Calculations on Te-site Bi (BiTe) in a sheet of GaTe (substituted fraction x = 1/18) with PBE yield a workfunction of 5.08 eV. With LDA, we obtain for the (010) face of ordered Zr₀.₅Ti₀.₅Si (P2₁/m) (5.5 Å thick film) a workfunction of 4.14 eV. Calculations on the (101) face of RuNiSi₄ (P4/mmm) (6.4 Å thick film) with PBEsol yield a workfunction of 5.06 eV. Calculations on the (100) surface of Ni2GeSi (Pmn21) (6.8 Å film) with PBE yield a workfunction of 4.60 eV.